Calculated properties

Within r2SCAN+D3(BJ), a two-dimensional (2D) nanosheet of GeTiTe3 [R-3] (1L) is found to have a density of states within about 0.2 eV of the Fermi level of 0.569 states/eV per atom and a largest spin moment on one atom of 0.862 μB.
The (10-11) surface of CaMg3 [P63/mmc] (15.7 Å film) was studied in r²SCAN, where its mean distance to the nearest neighbour equals 3.191 Å, its distance between the film's outermost nuclei equals 14.90 Å and its shortest distance between two atoms equals 3.050 Å.
The (010) surface of Ca3Sc2HfAs6 [C2/m] (11.8 Å film) was studied in HISS, where its computed smallest direct gap equals 1.237 eV.
Within r²SCAN, Fe substituting for Mn in Rb2MnSe2 [Ibam] (1 in 6) (remark: not the ground state) is found to have a lattice constant a of 7.305 Å, a lattice constant b of 13.80 Å, a lattice constant c of 6.610 Å, a mean distance from the doped site to its 4 nearest neighbours of 2.516 Å and a change in volume per atom of -0.698 %.